DFT (r2SCAN) predicts that BaCa2O3 (P63/mmc) has a total magnetic moment per atom of 0.00 μB per atom.

r²SCAN+U+rVV10 gives BiFe3O6 (No. 15) a total magnetic moment per atom of 0.00 μB per atom.